With PBEsol, we obtain for W₃Al (001) (#129) a workfunction of 3.40 eV.

With r2SCAN+rVV10, we obtain for BaCuScTe3 (Cmcm) a calculated bandgap of 0.42 eV.

Calculations on Hf₃O (11-23) (#167) with r2SCAN yield a specific surface energy of 1.99 J/m^2.

With r2SCAN, we obtain for Ca2TiO4 (Pbam) a mass per unit volume of 3.77 g/cm^3, a decomposition energy ΔEd (compound minus competing phases) of 43 meV/atom and an atomisation energy per atom of 6.23 eV atom⁻¹.

Calculations on KSc₃In₂Se₂S₄ (#12) with r2SCAN+rVV10 yield a mass per unit volume of 4.09 g/cm^3, a decomposition energy ΔEd (compound minus competing phases) of 50 meV/atom and an atomisation energy per atom of 4.69 eV atom⁻¹.

With r2SCAN, we obtain for Fe2CoIr (Fm-3m) a calculated bandgap of 0.00 eV.

Calculations on CaPd₃Se₄ (#223) with r2SCAN yield a net magnetization of 0.00 μB/atom.

With r2SCAN, we obtain for Y₂RuSi (#38) a net magnetization of 0.00 μB/atom.